Simulation summary

Q: What does r2SCAN meta-GGA give for Cd substituting for Si at an undissociated 60° dislocation in cubic Si (#227) (Burgers vector 1/2⟨110⟩, line along ⟨110⟩, glide plane (111), core structure: glide set, with a 5/7 ring and its core atoms paired along the line, one defect per 15.4 Å of line) (remark: this method missed its lab check)?
A: The binding energy to the dislocation in charge state 0 (positive = attractive) is 1.31 eV.

Task: estimate the HSE06 on r²SCAN geometries result for H interstitial at the P core of the perfect 60° dislocation in cubic InP (#216) (Burgers vector 1/2⟨110⟩, line along ⟨110⟩, glide plane (111), core structure: glide set, with a 5/7 ring and a single period, one defect per 16.7 Å of line) (remark: the same calculation in r2SCAN missed its lab check in Si; includes the potential of a charged line, which depends on the cell).
Answer: binding energy to the dislocation in charge state +1 (positive = attractive) 1.51 eV

Q: What does dielectric-dependent r²SCAN hybrid on r²SCAN geometries give for interstitial silver at the 30° Shockley partial with an cadmium core in cubic CdTe (#216) (Burgers vector 1/6⟨112⟩, line along ⟨110⟩, glide plane (111), core structure: glide set, unreconstructed, one defect per 18.5 Å of line) (remark: the same calculation in r2SCAN missed its lab check in Si; only the best place tried, as it's hardly bound or is repelled; includes the potential of a charged line, which depends on the cell)?
A: The binding energy to the dislocation in charge state +1 (positive = attractive) is -0.18 eV.

Task: estimate the r2SCAN meta-GGA result for Ge-site In at a perfect (undissociated) screw dislocation in cubic Ge (#227) (Burgers vector 1/2⟨110⟩, line along ⟨110⟩, core structure: glide set, reconstructed with a double period, one defect per 16.1 Å of line) (remark: this method missed its lab check in Si; the clean core has a lower form, which was corrected for).
Answer: dislocation binding energy for a Fermi level 0.05 eV above the valence band maximum, positive if attractive 0.37 eV and dislocation binding energy for a Fermi level 0.15 eV above the valence band maximum, positive if attractive 0.37 eV